Simulation summary

the study of adsorption in HSE06+D4 (starting from r2SCAN's structures) gives the (101) Cu4AgAu3 surface (space group I4/mmm) an energy of adsorption of oxygen from D4-corrected HSE06 of 1.61 eV.

the study of adsorption in HSE06+D4 (starting from r2SCAN's structures) gives the (102) AgCuSe surface (space group Cmcm) an energy of adsorption of oxygen from D4-corrected HSE06 of 2.56 eV, an energy of adsorption of sulfur from D4-corrected HSE06 of 0.39 eV and an E_ads(O) − E_ads(S) (HSE06+D4) of 2.17 eV.

the study of adsorption in HSE06+D4 (starting from r2SCAN's structures) predicts that the (001) Mo6CdB6 surface (space group I-4m2) has an energy of adsorption of oxygen from D4-corrected HSE06 of 1.14 eV.

the study of adsorption in HSE06+D4 (starting from r2SCAN's structures) gives the (0001) Ta16CuGe4C8Se8 surface (space group R3m) an energy of adsorption of oxygen from D4-corrected HSE06 of 2.76 eV.

the study of adsorption in HSE06+D4 (starting from r2SCAN's structures) predicts that the (010) Sc2S3-type Lu2Se3 surface has an energy of adsorption of oxygen from D4-corrected HSE06 of 1.14 eV, an energy of adsorption of sulfur from D4-corrected HSE06 of -0.26 eV and an E_ads(O) − E_ads(S) (HSE06+D4) of 1.40 eV.

the study of adsorption in HSE06+D4 (starting from r2SCAN's structures) predicts that the (0001) surface of Ti3Hg2C2 (space group R-3m) has an energy of adsorption of oxygen from D4-corrected HSE06 of 1.91 eV.

the study of adsorption in HSE06+D4 (starting from r2SCAN's structures) predicts that the (10-14) TiTaC2 surface (space group R-3m) has an energy of adsorption of oxygen from D4-corrected HSE06 of 0.56 eV.

the study of adsorption in HSE06+D4 (starting from r2SCAN's structures) gives the (010) surface of Sc2AlTe (space group Cmcm) an energy of adsorption of oxygen from D4-corrected HSE06 of -0.02 eV.

the study of adsorption in HSE06+D4 (starting from r2SCAN's structures) predicts that the (201) surface of LaGa6 (space group C2/m) has an energy of adsorption of oxygen from D4-corrected HSE06 of -0.73 eV.

the study of adsorption in HSE06+D4 (starting from r2SCAN's structures) gives the (010) YPb2Sn surface (space group Cmcm) an energy of adsorption of oxygen from D4-corrected HSE06 of 0.31 eV.

the study of adsorption in HSE06+D4 (starting from r2SCAN+rVV10's structures) gives the (100) kesterite Ag2ZnSnS4 surface (slab: large) an energy of adsorption of oxygen from D4-corrected HSE06 of 1.83 eV, an energy of adsorption of sulfur from D4-corrected HSE06 of -0.10 eV and an E_ads(O) − E_ads(S) (HSE06+D4) of 1.93 eV.

the study of adsorption in HSE06+D4 (starting from r2SCAN's structures) gives the (111) CuAu3 surface (space group I-43m) an energy of adsorption of oxygen from D4-corrected HSE06 of 1.10 eV, a HSE06-D4 adsorption energy of OH of -0.36 eV and a HSE06-D4 adsorption energy of O relative to that of OH of 1.46 eV.